PET-MAD-S 1.6 (machine-learned potential) run on monoclinic Au2Cu3InSn6 (Cm, #8), neutral antisite gold on the copper sublattice (Au_Cu) (next to 1 Cu, 1 In and 6 Sn), 36-atom cell, chemical potentials of the pure elements finished: E_f = -0.32 eV